(110) ScAuAgGa surface (space group F-43m), film thickness 6.9 Å by DFT-r2SCAN -> nearest-neighbor distance averaged over all atoms 2.726 Å, slab thickness between the outermost nuclei 5.353 Å, minimum distance between any two atoms 2.695 Å
WCoPt₂ (space group Cmcm) by LAK (remark: doubtful: it includes the strain energy of another functional's geometry) -> formation enthalpy -0.1 eV atom⁻¹
ScSb₅Se₆Te₃ (space group Cm) by PET-OMAD-S+D3(BJ) (machine-learned potential) -> wavenumber of the lowest-lying optical phonon at the Brillouin zone centre (negative if imaginary) 46.31 cm⁻¹
CoPd2Al3 (space group P4/mmm), (110) surface, 4.1 Å film by PET-OMat-S (machine-learned potential) -> surface energy per unit area 1.5 J/m^2
CdHg3Te4 (space group Pmn21), Bi substituting for Te (site 2 of 3), 1 in 16 by DFT-r2SCAN -> cell parameter a 9.218 Å, lattice parameter b 8.052 Å, cell length c 7.666 Å, average nearest-neighbor distance at the 4-coordinate dopant site 2.830 Å, ΔV/V (per-atom volumes) 0.208 %
Mg₄Ag₃Ga (space group P4/mmm) by DFT-HSE06 -> volume 19 A^3/atom
(110) Zr₃ZnIn₂ surface (space group P4/mmm), film thickness 4.4 Å by DFT-HSE06 -> calculated band gap E_g 0.0 eV
(100) MnGaAl₂ surface (space group I4/mmm), film thickness 7.5 Å by SOGGA (remark: doubtful: it includes the strain energy of another functional's geometry) -> surface energy per unit area 1.8 J/m^2
Ca₂Fe₃RuSi₂P₂ (space group C2) by mBEEF (remark: doubtful: it includes the strain energy of another functional's geometry) -> excess enthalpy over a mechanical mixture of I4mm CaFe₂SiP and I4mm CaRu₂SiP 13.89 meV per atom
MgLaCoAl₂ (space group P4/mmm) by HSE12s -> DOS within ~0.4 eV of E_F 0.286 states/eV per atom
(110) MoNi₂Cu surface (space group P4/mmm), film thickness 5.5 Å by DFT-HSE06 (remark: doubtful) -> DOS within ~0.2 eV of E_F 0.411 states/eV per atom
Li₄IrO₄ (space group I4/m) by DFT-PBEsol (remark: not the ground state; doubtful) -> hole effective mass m_h* harmonically averaged over directions 6.157 m_0
cesium trifluorostannate (space group Pnma), neutral V_{F} (site 1 of 3), 40-atom cell, chemical potentials of the pure elements by AM05 (remark: doubtful: it includes the strain energy of another functional's geometry) -> E_f 5.2 eV
Ga3AlTeSe3 (space group P3m1), neutral Se vacancy (site 1 of 6), 64-atom cell, from the pure elements by DFT (LDA) (remark: doubtful: it includes the strain energy of another functional's geometry) -> E_f 2.4 eV
ordered Cd₀.₃₇₅Hg₀.₁₂₅Zn₀.₅S (space group Pm), neutral V_{Cd} (site 1 of 3), 32-atom cell, chemical potentials of the pure elements by SevenNet-l3i5+D3(BJ) (machine-learned potential) -> E_f 3.2 eV
(010) η-AuSn₄ surface (space group Ccce), film thickness 5.9 Å by DFT-r2SCAN -> surface energy per unit area 0.4 J/m^2
Y₃Sc₅N₈ (space group C2/m), C_{N} (site 1 of 4), on 1 of 16 sublattice sites by PET-OMat-S (machine-learned potential) -> ΔE_sub 3.8 eV
CaCuP (space group P6₃/mmc), Ge_{P}, 25% Ge-doped by DFT-PBEsol -> DOS within ~0.4 eV of E_F 0.199 states/eV per atom
indium(II) telluride (space group Fm-3m), Zr_{In}, on 1 of 16 sublattice sites by DFT-PBEsol -> DOS within ~0.4 eV of E_F 0.440 states/eV per atom
SnZn2Sb2 (space group I4cm), (100) surface, 8.3 Å film by DFT-PBEsol -> work function Φ 4.8 eV
Ga₂Se₂Te (space group I4₁md), Ti_{Ga}, on 1 of 16 sublattice sites by SevenNet-0 (machine-learned potential) -> ΔE_sub -1.0 eV
Ga₂AlSb₃ (space group Cm), neutral V_{Sb} (next to 1 Al and 3 Ga), 36-atom cell, chemical potentials of the pure elements by AM05 (remark: doubtful: it includes the strain energy of another functional's geometry) -> E_f 2.8 eV
(11-20) SrPdSb surface (space group P6₃/mmc), film thickness 11.2 Å by DFT-r2SCAN -> nearest-neighbor distance averaged over all atoms 2.827 Å, slab thickness between the outermost nuclei 9.397 Å, minimum distance between any two atoms 2.550 Å
(11-20) SrAlSiH surface (space group P3m1), film thickness 8.4 Å by GW (G0W0 from r2SCAN) -> calculated min. direct gap 1.831 eV
ordered Ga₀.₆₂₅Al₀.₃₇₅Se₀.₈₇₅S₀.₁₂₅ (space group P3m1), P_{Se} (site 3 of 7), 3.57% P-doped by HSE06+D3(BJ) -> calculated max. energy gap near E_F 0.613 eV, calculated energy of the lowest unoccupied state relative to the highest occupied state 0.590 eV, net μ_spin per cell 1 Bohr magnetons, largest local spin magnetic moment μ_spin 0.254 Bohr magnetons
(100) Sr₂Cu₂ZnO₂S₂ surface (space group I4/mmm), film thickness 4.0 Å by DFT-HSE06 -> ionization energy 2.7 eV
(11-20) Ag₅Cu₃ surface (space group R3m), film thickness 5.6 Å by DFT-r2SCAN -> nearest-neighbor distance averaged over all atoms 2.586 Å, slab thickness between the outermost nuclei 4.351 Å, minimum distance between any two atoms 2.402 Å
Pt₄Pd₃Sb (space group I4/mmm) by DFT-r2SCAN -> formation enthalpy -0.2 eV atom⁻¹
cadmium metagermanate (space group R-3c) by SevenNet-l3i5+D3(BJ) (machine-learned potential) -> θ_D from the mean sound velocity 452.9 K
chalcopyrite copper aluminum selenide, C_{Se}, 12.5% C-doped by DD-RSH-CAM -> calculated max. energy gap near E_F 1.756 eV, calculated energy of the lowest unoccupied state relative to the highest occupied state 0.687 eV, net μ_spin per cell 0.000 Bohr magnetons, largest local spin magnetic moment μ_spin 0.018 Bohr magnetons; vs measured: undoped CuAlSe2 (chalcopyrite, I-42d): band gap = 2.7 eV (direct)
InAl₂Ga₃Te₃Se₃ (space group Cm) by rev-vdW-DF2 -> formation enthalpy -0.5 eV atom⁻¹
(0001) Au₆AgSn₈ surface (space group R-3), film thickness 12.5 Å by rev-vdW-DF2 -> DOS within ~0.2 eV of E_F 0.454 states/eV per atom